DFT results

ωB97X-D3(BJ) gives an intermediate of the gas-phase oxidative addition Ir(EtCp)(CO) + SiH2Cl2 → IrH(SiHCl2)(EtCp)(CO) (triplet PES, product bonds already made and reactant bonds still in place) a length of the Si–H bond that is cleaved in the reaction of 1.61 Å, a Si–H Mayer BO (bond cleaved in the reaction) of 0.67, an Ir–Si distance (bond formed in the reaction) of 2.36 Å, a Mayer bond order for the iridium–silicon bond established in the course of the reaction of 0.69, an Ir–H distance (bond formed in the reaction) of 2.07 Å and a Mayer bond order for the iridium–hydrogen bond established in the course of the reaction of 0.18. ωB97X-D3(BJ) gives the product complex of the gas-phase ligand exchange SiH(CH3)2(N(CH3)2) + Al(CH3)3 → Si(CH3)3(N(CH3)2) + AlH(CH3)2 (spin-zero state) a length of the Si–H bond that is cleaved in the reaction of 3.15 Å, a Si–H Mayer BO (bond cleaved in the reaction) of 0.03, a length of the Al–C bond that is cleaved in the reaction of 3.49 Å, an Al–C Mayer BO (bond cleaved in the reaction) of 0.00, a Si–C distance (bond formed in the reaction) of 1.86 Å and a Mayer bond order for the silicon–carbon bond established in the course of the reaction of 1.19. B3LYP-D4/C-PCM predicts that the first transition state in the aqueous cleavage of the Si-H bond of SiH2(OH)-H by HF2⁻ (3 further explicit waters, etchant at 1 mol/L, associative path; at this point: Si-F forms) has an interatomic distance r(Si-H) for the bond to the departing group of 1.482 Å, an imaginary frequency (absolute value) of 31 cm-1, a forming Si–F bond distance of 2.235 Å and an angle between the incoming and leaving groups at the reaction center of 79 °. B3LYP-D4/C-PCM gives the second intermediate in the aqueous cleavage of the Si-H bond of Si(OSiH3)2(SiH3)-H (a cluster model of silicon's native oxide) by OH⁻ with N(CH3)4⁺ (3 further explicit waters, etchant at 1 mol/L, its parts already together, associative path; at this point: with the bond broken and a new group on the center) an interatomic distance r(Si-H) for the bond to the departing group of 3.448 Å. ωB97X-D3(BJ) predicts that the gas-phase oxidative addition Ru(PhEt) + SiHCl3 → RuH(SiCl3)(PhEt) (PhEt: ethylbenzene) has an internuclear distance of the reacting Si–H bond in the second reactant of 1.47 Å, a Mayer bond index for the Si-H bond that reacts in the second reactant of 0.94 and a q$_{Hirshfeld}$(Si) in reactant 2 of 0.35 e. B3LYP-D4/C-PCM gives the intermediate in the aqueous cleavage of the Si-H bond of Si(SiH3)3-H (a cluster model of silicon) by HF (6 further explicit waters, etchant at 1 mol/L, associative path; at this point: adduct) an interatomic distance r(Si-H) for the bond to the departing group of 1.486 Å, a Si–F bond distance (new bond) of 1.908 Å and an angle θ between the newly formed bond and the bond to the leaving group (LG) of 87 °. ωB97X-D3(BJ) predicts that the gas-phase reaction of RhCl(PF₃) with SiHCl₃ giving the oxidative-addition product RhH(SiCl₃)Cl(PF₃) has a silicon–hydrogen distance across the broken bond in the product of 2.56 Å, a MBO of the broken Si–H bond in the product of 0.06, a Rh-Si distance in the product (new bond) of 2.23 Å, a product Mayer bond order for the newly created Rh–Si bond of 1.11, a Rh-H distance in the product (new bond) of 1.51 Å and a product Mayer bond order for the newly created Rh–H bond of 0.91. B3LYP-D4/C-PCM gives the first transition state in the aqueous oxidation of the Si-H bond of SiH(GeH3)2-H (a cluster model of SiGe) by H2O2 with NH3 (3 further explicit waters, etchant at 1 mol/L, its parts already together, multistep oxidation; at this point: Si-O forms and H transfer) an interatomic distance r(Si-H) for the bond to the departing group of 1.483 Å, an imaginary frequency (absolute value) of 95 cm-1, a forming Si–O bond distance of 2.287 Å and an angle between the incoming and leaving groups at the reaction center of 80 °. B3LYP-D4/C-PCM gives the third transition state in the aqueous cleavage of the Si-H bond of SiH(SiH3)(OH)-H (a cluster model of silicon) by OH⁻ (3 further explicit waters, etchant at 1 mol/L, associative path; at this point: H transfer) an interatomic distance r(Si-H) for the bond to the departing group of 3.374 Å and an imaginary frequency (absolute value) of 1203 cm-1. B3LYP-D4/C-PCM gives the first intermediate in the aqueous cleavage of the Si-H bond of Si(OH)3-H by acid hydrolysis with H3O⁺ (3 further explicit waters, etchant at 1 mol/L, associative path; at this point: adduct) an interatomic distance r(Si-H) for the bond to the departing group of 1.464 Å. B3LYP-D4/C-PCM predicts that the transition state in the aqueous cleavage of the Si-H bond of Si(SiH3)3-H (a cluster model of silicon) by water (6 further explicit waters, in pure water, direct path with no adduct; at this point: Si-O forms, Si-H breaks and 4 H transfers) has an interatomic distance r(Si-H) for the bond to the departing group of 1.829 Å, an imaginary frequency (absolute value) of 631 cm-1, a forming Si–O bond distance of 1.788 Å and an angle between the incoming and leaving groups at the reaction center of 171 °. ωB97X-D3(BJ) gives the gas-phase insertion TS for SiH(CH$_3$)$_3$ + SiCl$_2$ → CH$_3$Si(CH$_3$)$_2$SiHCl$_2$ (singlet reaction channel) a d(Si–H) of the breaking bond of 1.82 Å, a Si-H Mayer bond order (breaking bond) of 0.33, a forming-bond distance r(Si–Si) of 2.39 Å, a Mayer bond order for the newly forming silicon–silicon bond of 0.71, a forming Si–H bond length of 1.63 Å and a Mayer bond index for the forming Si-H bond of 0.59. B3LYP-D4/C-PCM predicts that the second transition state in the aqueous cleavage of the Si-H bond of SiH2(SiH3)-H (a cluster model of silicon) by water (helped by NH3) (3 further explicit waters, etchant at 1 mol/L, associative path; at this point: Si-N forms, Si-H breaks and H transfer) has an interatomic distance r(Si-H) for the bond to the departing group of 1.937 Å, an imaginary frequency (absolute value) of 1145 cm-1, a forming Si–N bond distance of 3.709 Å and an angle between the incoming and leaving groups at the reaction center of 33 °.